Simulation summary

Calculations on a nanosheet of WV3Se8 (No. 8) (layer count 2) with DFT (LDA) yield a calculated energy gap of 0.00 eV.

Calculations on a nanosheet of Pt3TeS2Se3 (No. 8) (layer count 2) with HSE06+D3(BJ) yield a calculated energy gap of 1.06 eV.

Calculations on ScHfP2 (No. 141) with hybrid DFT (HSE06) yield a calculated energy gap of 0.00 eV.

Calculations on Te2O3ClF (No. 1) with MS0 yield a calculated energy gap of 3.24 eV.